According to r2SCAN meta-GGA, ScIr3Si7 [R-3c] has a number of 3d electrons per scandium atom in filled states of 1.8, an occupied Sc 3d band centre relative to EF of -3.55 eV, a number of 5d electrons per iridium atom in filled states of 8.0, an occupied Ir 5d band centre relative to EF of -4.85 eV, a number of 3p electrons per silicon atom in filled states of 2.7 and an occupied Si 3p band centre relative to EF of -5.62 eV.
According to r2SCAN meta-GGA, Ba2ZnAl4Ge3 [P-4m2] has a number of 5p electrons per barium atom in filled states of 5.9, an occupied Ba 5p band centre relative to EF of -14.04 eV, a number of 3d electrons per zinc atom in filled states of 10, an occupied Zn 3d band centre relative to EF of -7.57 eV, a number of 3p electrons per aluminum atom in filled states of 2.3 and an occupied Al 3p band centre relative to EF of -3.93 eV.